Simulation summary

## tetragonal Ti3CuZn2 (P4/mmm)
HSE06 results
compression modulus: 114 GPa

## Cu2CrGaO4 (C2/m)
PBEsol results
compression modulus: 169 GPa

## tetragonal MgCdSi2As4 (I-4)
PBEsol results
compression modulus: 65 GPa

## tetragonal SrZrNi2 (P4/mmm)
HSE06 results
compression modulus: 72 GPa

## cubic MgPd2Ag (Fm-3m)
PBEsol results
compression modulus: 131 GPa

## Y2ScZrP4 (P2/m)
PBEsol results
compression modulus: 108 GPa

## tetragonal Li5InF8 (I-4m2)
PBEsol results
compression modulus: 78 GPa

## tetragonal CaMgSb (I4/mmm)
PET-OMat-S (machine-learned potential) results
compression modulus: 42 GPa

## orthorhombic BaSe3 (Cmcm)
PET-OMAD-S (machine-learned potential) results
compression modulus: 20 GPa

## tetragonal B2NP (P-4m2)
PET-OMAD-S (machine-learned potential) results
compression modulus: 223 GPa

## tetragonal PtPd2Au (P4/mmm)
PET-MAD-S 1.6 (machine-learned potential) results
compression modulus: 181 GPa

## rhombohedral IrRh3P4S4 (R3)
MACE-MPA-0 (machine-learned potential) results
compression modulus: 161 GPa

## tetragonal Cs2SnCl4I2 (I4/mmm)
PET-OMAD-S (machine-learned potential) results
compression modulus: 10 GPa

## monoclinic CdZn2Te3 (Cc)
PBEsol results
compression modulus: 47 GPa

## orthorhombic Zr2AuCu (Pmm2)
PBEsol results
compression modulus: 125 GPa

## Cd2Zn2SSe3 (P3m1)
PET-OMAD-S (machine-learned potential) results
compression modulus: 58 GPa

## tetragonal LaRhSi (P4/nmm)
SevenNet-0 (machine-learned potential) results
compression modulus: 60 GPa

## rhombohedral SrIn2P2 (R-3m)
PBEsol+D3(BJ) results
compression modulus: 60 GPa

## Ta5NbN6 (Imm2)
PBEsol results
compression modulus: 328 GPa

## B2 CsI, under 2 GPa
LDA results
compression modulus: 27 GPa
expt.: CsI (cubic, Pm-3m) at ambient pressure: bulk modulus = 13 GPa (293 K, polycrystal average from single-crystal data)

## Sc4TeSe5 (C2)
PBEsol results
compression modulus: 67 GPa

## trigonal ZrNiAgAl (P-3m1)
HSE06 results
compression modulus: 133 GPa

## cubic ZrRu3B (Pm-3m)
SevenNet-l3i5 (machine-learned potential) results
compression modulus: 236 GPa

## trigonal SnSi11 (P3m1)
PBEsol results
compression modulus: 87 GPa

## monoclinic BaMnSO (P21/m)
PET-OMat-S (machine-learned potential) results
compression modulus: 51 GPa

## ScNb2Al4 (I4/mmm)
PBEsol results
compression modulus: 122 GPa

## BaCaOS (P63mc)
SevenNet-l3i5 (machine-learned potential) results
compression modulus: 46 GPa

## rhombohedral SrMgZn2 (R3m)
PBEsol results
compression modulus: 35 GPa

## tetragonal TaCo2Al (P4/mmm)
PBEsol results
compression modulus: 217 GPa

## tetragonal Na2ZnSiS4 (I-4)
PBEsol results
compression modulus: 36 GPa

## orthorhombic In3GaAlP5 (Imm2)
PBEsol results
compression modulus: 74 GPa

## orthorhombic HfZr2Ta3Mn6 (Cmmm)
PBEsol results
remark: doubtful: it relaxed to a cell whose proportions differ from the given one's by over 8%
compression modulus: 207 GPa